With PET-OMAD-S (machine-learned potential), we obtain for cubic ZrGeSi4N8 (F-43m) an E_form of -0.96 eV per atom.

Calculations on monoclinic SnHfS2Se2 (Pm) with r²SCAN (remark: doubtful: it includes the strain energy of another functional's geometry) yield an E_form of -1.02 eV per atom.

With optB88-vdW, we obtain for orthorhombic PtHfSi2 (Pmc21) (remark: doubtful: it includes the strain energy of another functional's geometry) an E_form of -0.49 eV per atom.

With r²SCAN, we obtain for orthorhombic V2TiHfO8 (Immm) (remark: doubtful: it includes the strain energy of another functional's geometry) an E_form of -3.09 eV per atom.

With optB88-vdW, we obtain for Sc3In3Y2N8 (Pm) (remark: doubtful: it includes the strain energy of another functional's geometry) an E_form of -1.40 eV per atom.

With r²SCAN, we obtain for monoclinic In3As2Sb (Cm) (remark: doubtful: it includes the strain energy of another functional's geometry) an E_form of -0.31 eV per atom.

With vdW-DF-cx, we obtain for monoclinic SnZrSe4 (P2/m) (remark: doubtful: it includes the strain energy of another functional's geometry) an E_form of -0.81 eV per atom.

With r²SCAN, we obtain for hexagonal Ni6Ge2P (P-62m) (remark: doubtful: it includes the strain energy of another functional's geometry) an E_form of -0.38 eV per atom.

With PET-MAD-S 1.6 (machine-learned potential), we obtain for tetragonal ordered ZnS0.2Se0.8 (I-4m2) an E_form of -0.90 eV per atom.

With GGA-PBEsol, we obtain for triclinic Zn2Cd4Te5S (P1) an E_form of -0.42 eV per atom.

Calculations on a 2D slab of Sn2ZrHfSe8 with GGA-PBE (remark: doubtful: it includes the strain energy of another functional's geometry) yield an E_form of -0.79 eV per atom.

Calculations on a 2D slab of SbI3 with GGA-PBE yield an E_form of -0.53 eV per atom.

With rVV10, we obtain for beta-InSe (remark: doubtful: it includes the strain energy of another functional's geometry) an E_form of -0.47 eV per atom. In the lab, InSe (phase not stated) shows a formation enthalpy of -118 kJ/mol, or -0.6115 eV/atom (298.15 K).

Calculations on a 2D slab of trigonal PbSiN2 (P3m1) (1L nanosheet) with LDA (remark: doubtful: it includes the strain energy of another functional's geometry) yield an E_form of -0.39 eV per atom.

Calculations on hexagonal ScBC (P63/mmc) with r²SCAN yield an E_form of -0.69 eV per atom.

With GGA-PBEsol, we obtain for CrB-type NiB an E_form of -0.30 eV per atom. When it is measured, the formation enthalpy is -46.4 kJ/mol, or -0.24 eV/atom (orthorhombic, 298 K).